Simulation summary

Q: What does rev-vdW-DF2 give for H atom transfer from adsorbed C2H5 to the Al-terminated RuAl(100) surface, leaving CH3CH* (remark: this method missed its lab check)?
A: The forward activation barrier from the adsorbed reactant is 1.86 eV.

Task: estimate the GGA-PBEsol result for a (110) superlattice of perovskite SrTiO3 and SrZrO3 (1 and 1 cation planes in turn, stress-free, space group P21, pseudocubic axes a ≤ b) (remark: not checked against measurements; omits the quantum motion that keeps real SrTiO3 non-polar).
Answer: mean Ti polar displacement ⟨ua⟩ 0.000 Å, average polar displacement of Ti along b 0.000 Å and average polar shift of Ti in the c direction 0.201 Å

Q: What does RPBE + harmonic transition-state theory on rescaled r²SCAN geometries and vibrations give for interstitial nitrogen (N_i) diffusion in AlTi [#123] (fastest direction, in the (001) plane, at 1 bar N2, assuming a dilute solution and no compound formation) (remark: not checked against measurements; run without spin, though r2SCAN would give the crystal moments; reaching this path from the most stable site may cost more; beyond the dilute limit, so only a formal value)?
A: The base-10 logarithm of the permeability in atoms per meter per second at 100 °C is 13.7, the base-10 logarithm of the permeability in atoms per meter per second at 400 °C is 15.5 and the base-10 logarithm of the permeability in atoms per meter per second at 800 °C is 16.5.

Task: estimate the transition-state theory on rev-vdW-DF2//r²SCAN+rVV10 result for the reaction N-H* + HfCl4 → N-HfCl3* + HCl at a full inhibitor layer of benzoic acid (bound by PhCOOH + NH2* → C7H5O2* + NH3; 4.3 per nm²), less one molecule per cell, on non-crystalline Si3N4 with 4.3 surface NH2 and 4.3 surface NH per square nanometer (surface cell area 1.16 nm², p = 10 Pa) (remark: not checked against measurements; its edge-sharing tetrahedra may be unusually reactive; one patch of a glass that a learned potential made; the slab has a lower form; with estimated vibrations).
Answer: log10 of net reaction events per site per second at 150 °C, disregarding competing reactions -16.3, log10 of net reaction events per site per second at 250 °C, disregarding competing reactions -13.6 and log10 of net reaction events per site per second at 350 °C, disregarding competing reactions -11.7

Task: estimate the HSE06 on r²SCAN+rVV10 geometries result for (Gd_Hf, V_O) defect pair at the 180° domain wall parallel to (010) in the polar orthorhombic Pca2₁ phase of HfO2 (tetragonal mode flipped at the wall with zero polar-layer shift (local Pbca stacking), total defect charge +1, sites (0, 0, 0) and (0.25, -0.25, -0.25) of the nonpolar prototype cell, 3-fold O site, areal pair density 1/(53 Å²)) (remark: not checked against measurements; the defect partly reverses its neighbours; the defect changes its form as the wall passes; a layer can be half reversed, so the wall's places are only nominal; the defect's form is only metastable; uncorrected for its images' field, which can attract the wall).
Answer: Eb to the domain wall (positive if attractive) -0.062 eV

Task: estimate the transition-state theory with Eckart tunneling on r²SCAN-D4//ωB97X-D3(BJ) result for the homogeneous gas-phase protolytic reaction between HfF4 and HI producing HfF3I and HF (remark: the same calculation in ωB97M-V missed its lab check on rates).
Answer: log₁₀[k∞(100 °C)/(cm³ molec⁻¹ s⁻¹)] -15.4, log₁₀[k∞(200 °C)/(cm³ molec⁻¹ s⁻¹)] -14.8, log₁₀[k∞(300 °C)/(cm³ molec⁻¹ s⁻¹)] -14.4 and log₁₀[k∞(400 °C)/(cm³ molec⁻¹ s⁻¹)] -14.1

Q: What does RPBE//r²SCAN+rVV10 give for the reaction MoO2Cl2 → MoO2Cl* + Cl* (dissociative adsorption) on W(110), with half a layer of O in threefold hollows (2×1) (1.13 nm² cell) (remark: not checked against measurements; other bonds change too)?
A: The energy of reaction, from isolated reactants to product is -0.40 eV.

Task: estimate the ωB97M-V//ωB97X-D3(BJ) result for the gas-phase ligand exchange Ru(EtCp)(dmpd) + AlH3 → RuH(dmpd) + AlH2(EtCp) (dmpd: 2,4-dimethylpentadienyl).
Answer: Eckart tunneling correction factor for the highest transition state at 100 °C 1, Eckart tunneling correction factor for the highest transition state at 200 °C 1, Eckart tunneling correction factor for the highest transition state at 300 °C 1 and Eckart tunneling correction factor for the highest transition state at 400 °C 1

Q: What does scalar-relativistic ωB97M-V give for an isolated pair of neutral C and Rb atoms (lowest electronic state found, relative to the separate atoms) (remark: not checked against measurements)?
A: The interaction energy ΔE_int at 0.4 Å is 934.7 eV, the interaction energy ΔE_int at 0.45 Å is 677.5 eV, the interaction energy ΔE_int at 0.5 Å is 503.9 eV, the interaction energy ΔE_int at 0.6 Å is 298.2 eV, the interaction energy ΔE_int at 0.7 Å is 186.1 eV and the interaction energy ΔE_int at 0.8 Å is 116.6 eV.

Task: estimate the r²SCAN result for MgPd2 [#62] (DFT-r2SCAN optimised structure, b0 < a0 < c0).
Answer: ⟨vF⟩ 8.08 ×10⁵ m/s

Q: What does transition-state theory on rev-vdW-DF2//r²SCAN+rVV10 give for the reaction O-H* + Ru(tmm)(CO)3 → O-Ru(CO)3(tmm·H)* (Ru(tmm)(CO)3 = tricarbonyl(trimethylenemethane)ruthenium) at a full inhibitor layer of butyltrihydroxysilane (bound by Si(nBu)(OH)3 + H* → SiC4H11O2* + H2O; 2.8 per nm²), less one molecule per cell, on amorphous SiO2 surface bearing 4.1 OH groups per nm² (surface cell area 1.45 nm², p = 10 Pa) (remark: not checked against measurements; one patch of a glass that a learned potential made; the slab has a lower form; with estimated vibrations)?
A: The activation energy of the reaction from the adsorbed state, from the local Arrhenius slope at 250 °C is 0.86 eV, the log k (base 10, k in s⁻¹) for the surface reaction from the adsorbed state at 250 °C is 3.7, the log10(k_rev/s⁻¹) at 250 °C is 6.0 and the log10 of the site-normalised forward rate (s⁻¹) at 250 °C, reverse step neglected is -5.5.

Q: What does r²SCAN+rVV10//rev-vdW-DF2 give for BBB(a) → B2(a) + B(a) on the Ru(0001) facet (remark: not checked against measurements)?
A: The ΔrE for separately adsorbed species is 0.36 eV.

Q: What does r²SCAN+rVV10 give for the reaction Hf(NMe2)4 → C8H23HfN4* + H* (by C-H scission; Hf(NMe2)4 = tetrakis(dimethylamido)hafnium) on disordered RuO2 layer on Ru(0001), with 3.8 OH per nm² (a model of ruthenium's native oxide) (simulation cell cross-section 1.57 nm²) (remark: not checked against measurements; one patch of a glass that a learned potential made; other bonds change too)?
A: The adsorbed-product state energy with respect to the isolated reactants (with annealing of the surface) is -3.46 eV.

Q: What does scalar-relativistic r²SCAN give for an isolated neutral Na–Ru atom pair (lowest electronic state found, interaction energy divided by the bare nuclear Coulomb repulsion) (remark: not checked against measurements)?
A: The screening function χ at an internuclear separation of 1.1 Å is 0.00846, the screening function χ at an internuclear separation of 1.2 Å is 0.00598, the screening function χ at an internuclear separation of 1.3 Å is 0.00413, the screening function χ at an internuclear separation of 1.4 Å is 0.00286, the screening function χ at an internuclear separation of 1.5 Å is 0.00201 and the screening function χ at an internuclear separation of 1.6 Å is 0.00145.

Task: estimate the transition-state theory on r²SCAN+rVV10 result for the reaction Si-OH + H2O → Si-OH + H2O of one molecule with one Si-OH bond in amorphous SiO2 with one OH group to six Si (modelled as Si36O75H6) (at one 1.62 Å bond picked for a low transition state, with the attacked Si bonded to 4 O, and the leaving O to 1 H and 1 Si at an angle of 114° to the bond) (remark: not checked against measurements; the glass is a bond-switching model; the highest of 2 saddles; no tunnelling or back reaction).
Answer: log10 of the attempt frequency in s⁻¹ at 900 °C, including the zero-point energy factor 12.4

Q: What does RPBE//rev-vdW-DF2 give for Al(CH3CH(CH2)CH3)Cl adsorbed on Al-terminated θ-CuAl2(001) (remark: the same calculation in rev-vdW-DF2 missed its lab check)?
A: The formation energy w.r.t. Al(s) + CH4(g) + HCl(g) + H2(g) is 1.66 eV.